{"compound": "tetragonal La3AuGa2", "space_group": "P4/mmm, no. 123", "system": "-2.25% biaxial strain in the (001) plane, other dimensions held", "method": "PET-OMat-S (machine-learned potential)", "energy relative to the unstrained cell [meV/atom]": 10.16, "mean in-plane stress, positive in tension [GPa]": -2.814}
{"compound": "cubic Ca2Ta2O7", "space_group": "Fd-3m, no. 227", "system": "-4.5% uniaxial strain along [111], other dimensions held", "method": "MS0", "energy relative to the unstrained cell [meV/atom]": 29.01, "uniaxial stress, positive in tension [GPa]": -15.77}
{"compound": "trigonal Ga2SeS", "space_group": "P3m1, no. 156", "system": "+0.5% uniaxial strain along [1-100]", "method": "LDA", "energy relative to the unstrained cell [meV/atom]": 0.146, "uniaxial stress, positive in tension [GPa]": 0.485}
{"compound": "rhombohedral Al5P4Sb", "space_group": "R3m, no. 160", "system": "+0.5% biaxial strain in the (0001) plane", "method": "r2SCAN", "energy relative to the unstrained cell [meV/atom]": 0.617, "mean in-plane stress, positive in tension [GPa]": 0.883}
{"compound": "Mg2SeTe", "space_group": "I-42d", "system": "-1.5% biaxial strain in the (100) plane", "method": "PET-OMat-S (machine-learned potential)", "energy relative to the unstrained cell [meV/atom]": 1.617, "mean in-plane stress, positive in tension [GPa]": -0.593}
{"compound": "tetragonal InAlSb2", "space_group": "P-4m2, no. 115", "system": "-1.6% biaxial strain in the (001) plane", "method": "PBEsol", "energy relative to the unstrained cell [meV/atom]": 3.641, "mean in-plane stress, positive in tension [GPa]": -1.162}
{"compound": "trigonal HfSnS4", "space_group": "P3m1, no. 156", "system": "-1.5% biaxial strain in the (0001) plane", "method": "vdW-DF-C09", "energy relative to the unstrained cell [meV/atom]": 5.186, "mean in-plane stress, positive in tension [GPa]": -2.532}
{"compound": "beta-PbO2", "space_group": "P42/mnm", "system": "-1.5% uniaxial strain along [100]", "method": "SOGGA", "remark": "doubtful: the cells may differ in a second way, such as a distortion that only some of them made, so their differences needn't come from the stated change", "energy relative to the unstrained cell [meV/atom]": 0.139, "uniaxial stress, positive in tension [GPa]": -0.544}
{"compound": "cubic BeZn3Te4", "space_group": "P-43m, no. 215", "system": "-1.5% biaxial strain in the (001) plane", "method": "PBEsol", "energy relative to the unstrained cell [meV/atom]": 3.162, "mean in-plane stress, positive in tension [GPa]": -1.196}
{"compound": "ScAlCO", "space_group": "P63mc", "system": "+1.6% uniaxial strain along [1-100]", "method": "r2SCAN", "energy relative to the unstrained cell [meV/atom]": 2.812, "uniaxial stress, positive in tension [GPa]": 4.971}
{"compound": "monoclinic Au2InAlS2Se2", "space_group": "C2, no. 5", "system": "-3% biaxial strain in the (010) plane, other dimensions held", "method": "SevenNet-l3i5 (machine-learned potential)", "energy relative to the unstrained cell [meV/atom]": 12.62, "mean in-plane stress, positive in tension [GPa]": -2.810}
{"compound": "GaSb", "system": "+2% biaxial strain in the (001) plane, other dimensions held", "method": "r2SCAN+D4", "energy relative to the unstrained cell [meV/atom]": 8.493, "mean in-plane stress, positive in tension [GPa]": 2.287}